Calculated properties

amorphous HfO2, reaction Hf-O + H2 → Hf-H + H-O of one molecule with one Hf-O bond, at one 2.35 Å bond picked for a low transition state, with the attacked Hf bonded to 6 O, and the leaving O to 3 Hf at angles of 101° and 139° to the bond | PBE0-D3(BJ) on r2SCAN+rVV10 geometries (remark: not checked against measurements; a learned potential made the glass; the search is unsure in glasses with a metal) | pre-reaction complex (PRC) formation energy from the free gas molecule and the empty glass host: 0.40 eV